DFT results

Compound	Space group	Functional	Remark	Result
VWN2	R-3m	PBEsol	doubtful	density 11.79 g/cm³; mean distance to the closest neighbouring atom 2.076 Å; a 2.926 Å; c-axis lattice parameter 14.97 Å; mean distance d_avg of the 6 nearest atoms from the V site 2.051 Å
monoclinic Ti5C2N3	C2/m	PBEsol	-	formation enthalpy -1.58 eV per atom